monoclinic SrAlH4I (C2/m) was studied in r²SCAN shifted to the HSE06 gap, where its static refractive index n(0) equals 1.88, its ion-clamped dielectric constant equals 3.55, its n at 589 nm equals 1.94, its long-wavelength refractive-index anisotropy equals 0.020, its birefringence Δn at 589 nm equals 0.025 and its Abbe number equals 24.
triclinic Li2CaHfCl8 (P-1) was studied in r²SCAN, where its r2SCAN gap without SOC equals 4.02 eV.
Within r²SCAN shifted to the HSE06 gap, monoclinic CsK2HgF6 (P2_1/c) is found to have a theoretical absorption threshold measured from the band-gap energy of 0.00 eV, a direct absorption onset at α = 10 μm⁻¹ of 2.23 eV, an absorption coefficient at 589 nm from direct transitions of 0.00 per μm and a theoretical maximum power conversion efficiency of a 0.5 μm thick solar cell from direct absorption of 14.0 %.
rhombohedral ordered Ca2Ge0.5Si0.5 (R-3m) was studied in r²SCAN, where its mean Ca Bader volume equals 17.1 Å^3, its mean Ge Bader volume equals 57.9 Å^3 and its mean Si Bader volume equals 57.8 Å^3.
hexagonal BaPdBi (P6_3/mmc) was studied in r²SCAN+rVV10, where its resistivity–mean free path product along the worst axis equals 106 ×10⁻¹⁶ Ω m².
L11 PtAg was studied in r²SCAN, where its density of states at the Fermi energy including spin-orbit interaction equals 0.39 per eV per atom.
Within r²SCAN, tetragonal Y5NiRu4 (P4/mmm) is found to have an ε″ (interband, 0.5 eV) of 52, an ε″ (interband, 0.75 eV) of 29, an ε″ (interband, 1 eV) of 20, an ε″ (interband, 1.25 eV) of 17, an ε″ (interband, 1.5 eV) of 14 and an ε″ (interband, 2 eV) of 11.
Within r²SCAN+rVV10, LaYCl6 (R-3) is found to have an electric field gradient Vzz at La of -0.99 ×10²¹ V/m², a quadrupole asymmetry parameter for lanthanum of 0.00, a La quadrupolar coupling constant CQ (absolute value) of 4.94 MHz, a highest nuclear quadrupole resonance frequency of lanthanum of 1.06 MHz, an electric field gradient Vzz at Y of -0.42 ×10²¹ V/m² and a quadrupole asymmetry parameter for yttrium of 0.00.
orthorhombic Co3RhPt4 (Pmma) was studied in r²SCAN, where its density of electronic states at εF equals 0.80 per eV per atom.
orthorhombic V12MoSi3 (Pmmm) was studied in r²SCAN, where its mean V Bader volume equals 11.3 Å^3, its mean Mo Bader volume equals 19.6 Å^3 and its mean Si Bader volume equals 17.8 Å^3.
Within r²SCAN shifted to the HSE06 gap + spin-orbit coupling, cubic double perovskite Rb2NaBiF6 is found to have a direct absorption onset at α = 10 μm⁻¹ of 5.56 eV, an absorption coefficient at 589 nm from direct transitions of 0.00 per μm and a theoretical maximum power conversion efficiency of a 0.5 μm thick solar cell from direct absorption of 0.0 %.
Within r²SCAN, LaIr3AuB (P6/mmm) is found to have an average La Bader charge of 1.70 e, an average Ir Bader charge of -0.47 e, an average Au Bader charge of -0.47 e and an average B Bader charge of 0.18 e.
rhombohedral Y2AuAl6Si4 (R-3m) was studied in r²SCAN, where its real part of the dielectric function at 633 nm equals 7.7 and its ε2 at 633 nm equals 21.
Within r²SCAN, Pd8Ge2Te (C2/m) is found to have a Pd 4d partial density of states at the Fermi level per eV per Pd atom of 0.24, a Ge 4s partial density of states at the Fermi level per eV per Ge atom of 0.059, a Ge 4p partial density of states at the Fermi level per eV per Ge atom of 0.32, a Te 5s partial density of states at the Fermi level per eV per Te atom of 0.064 and a Te 5p partial density of states at the Fermi level per eV per Te atom of 0.45.
orthorhombic Pb2NpS4 (Pbam) was studied in r²SCAN+rVV10 shifted to the HSE06 gap, where its theoretical absorption threshold measured from the band-gap energy equals 0.32 eV, its direct absorption onset at α = 10 μm⁻¹ equals 3.17 eV, its absorption coefficient at 589 nm from direct transitions equals 3.0 per μm and its theoretical maximum power conversion efficiency of a 0.5 μm thick solar cell from direct absorption equals 21.5 %.
Within r²SCAN + spin-orbit coupling, orthorhombic Fe5Ni (Cmmm) is found to have a MAE/V of 0.15 MJ/m³, a MCA energy of 0.011 meV per magnetic atom, an anisotropy field of 0.15 T, a magnetic hardness parameter κ of 0.18, a theoretical (BH)_max of 275 kJ/m³ and a net spin magnetization of 2.42 T.